First-principles data

According to SCAN, GaAl7As8 [Pmm2] has a hole effective mass (harmonic mean over directions) of 0.237 m₀.

At the PBEsol level, Cu3NbSeTe3 [R3m, rhombohedral] shows a hole effective mass (harmonic mean over directions) of 0.361 m₀, a Voigt–Reuss–Hill shear modulus of 24.18 GPa, a VRH-averaged elastic modulus E of 59.80 GPa, a C11 of 75.18 GPa and a C12 of 24.27 GPa.

According to r²SCAN, half-Heusler VCoGe has a hole effective mass (harmonic mean over directions) of 1.389 m₀, a Voigt–Reuss–Hill shear modulus of 100.0 GPa, a VRH-averaged elastic modulus E of 255.9 GPa, a ΔE (vs. P4/nmm phase) of -387.3 meV/atom and an isotropic Poisson ratio (VRH) of 0.279.

According to r²SCAN, ordered Ba0.5Sr0.5ZrO3 [Pmma, orthorhombic] (Pmma order with 67% unlike pairs) (remark: doubtful) has a hole effective mass (harmonic mean over directions) of 4.375 m₀.

According to r2SCAN+D3(BJ), C2N2Te3 [Pnma, orthorhombic] (remark: doubtful) has a hole effective mass (harmonic mean over directions) of 0.853 m₀.

At the PBEsol level, NaInS2 [I-42d] shows a hole effective mass (harmonic mean over directions) of 0.634 m₀.

According to LDA, YAgSe2 (yttrium silver selenide) [C2/m, monoclinic] has a hole effective mass (harmonic mean over directions) of 0.326 m₀.

According to mBEEF, CaOF [C2/m, monoclinic] (remark: doubtful) has a hole effective mass (harmonic mean over directions) of 7.675 m₀.